{"formula": "AmO2", "sg": "P4_2/mnm, tetragonal", "xc": "r2SCAN-L", "highest spin moment of any atom [μB]": 5.198, "energy difference ΔE with respect to the fluorite structure [meV atom⁻¹]": 139.4}
{"formula": "CsK2MnO4", "sg": "I-42m, tetragonal", "xc": "RS-DDH", "highest spin moment of any atom [μB]": 1.795}